Calculations on Ag2Zn in I4/mmm (no spin) with r2SCAN yield a volume per atom of 16.1 A^3/atom.
With r2SCAN, we obtain for Cu3Mg2GaO8 in P4_332 a volume per atom of 10.2 A^3/atom.
Calculations on ScNbOSe3 in R-3m with r2SCAN+rVV10 yield a D_calc of 5.72 g/cm³, an E_hull (compound itself excluded from the hull) of 212 meV per atom, a cohesion energy of 5.33 eV atom⁻¹ and a total DOS at the Fermi energy of 0.23 per eV per atom.
With r2SCAN, we obtain for CuInO in P-3 a D_calc of 7.93 g/cm³, an E_hull (compound itself excluded from the hull) of 109 meV per atom, a cohesion energy of 3.98 eV atom⁻¹ and a total DOS at the Fermi energy of 0.14 per eV per atom.
Calculations on alpha-iron sesquioxide in R-3c with r2SCAN yield a shear modulus of 87 GPa and an elastic modulus (E) of 230 GPa. In experiments on it, the shear modulus is 91 GPa and the Young's modulus is 275 GPa (hematite).
Calculations on Cs2CdGe4 in Fddd with HSE06 yield a calculated Eg^dir of 1.88 eV and a calculated SOC-corrected band gap of 1.43 eV.
With r2SCAN, we obtain for HfNb2O5 in P-1 (remark: the magnetic order is undecided) a largest site-resolved magnetic moment of 0.46 μ_B, a saturation magnetisation μ_0M_s of 0.05 T and a lowest energy among non-FM spin configurations, referenced to FM of 0.0 meV per magnetic atom.
With r2SCAN, we obtain for NbGe6 in Cmcm a volume per atom of 20.0 A^3/atom.
With r2SCAN, we obtain for MgPd3 in P6_3/mmc a shear modulus of 22 GPa and an elastic modulus (E) of 63 GPa.
With r2SCAN, we obtain for Ru3Ge2 in P2_1/m an E_hull (compound itself excluded from the hull) of 79 meV per atom and a cohesion energy of 5.47 eV atom⁻¹.
Calculations on FeMo3O6 in R3 with r2SCAN+U yield a net magnetic moment μ of 0.00 μB/atom.
Calculations on gamma-LiV2O5 with r2SCAN+U yield a D_calc of 3.39 g/cm³ and an E_hull (compound itself excluded from the hull) of 20 meV per atom.